formula	space group	functional	volume [Å³/atom]
SrRuPb2O6	P21/c	r²SCAN	14.7